{"compound": "Bi4SiTe7", "space_group": "P-3m1", "system": "pressurized to 2 GPa", "method": "hybrid DFT (HSE06)", "calculated minimum direct band gap [eV]": 0.713}
{"compound": "Bi2Ge2Se5", "space_group": "Cm", "method": "GLLB-SC", "calculated minimum direct band gap [eV]": 0.986}
{"compound": "C16H4Cl4N4", "space_group": "P-1", "method": "HSE06+D3(BJ)", "calculated minimum direct band gap [eV]": 2.299}
{"compound": "GaInSSe", "space_group": "Pmn2_1", "system": "(001) in-plane biaxial strain of -1%", "method": "GW (G₀W₀@PBEsol)", "calculated minimum direct band gap [eV]": 2.373}
{"compound": "LaMg2O6Ta", "space_group": "R-3", "system": "pressurized to 2.5 GPa", "method": "hybrid DFT (HSE06)", "calculated minimum direct band gap [eV]": 5.949, "median optical transition energy [eV]": 10.33}
{"compound": "AlLa2O6Sc", "space_group": "C2/m", "method": "GW (G₀W₀@r2SCAN)", "calculated minimum direct band gap [eV]": 5.709}
{"compound": "CuInCl4", "space_group": "C2/m", "method": "rev-vdW-DF2", "calculated minimum direct band gap [eV]": 0.504}
{"compound": "rock-salt SnTe", "system": "ε_[001] = -0.8%, uniaxial", "experiment": "unstrained SnTe (NaCl type, Fm-3m): band gap = 0.3 eV", "method": "HSE12", "calculated minimum direct band gap [eV]": 0.274, "total energy per atom referenced to zero strain [meV atom⁻¹]": 0.835, "stress along the uniaxial loading direction (positive for tension) [GPa]": -1.101}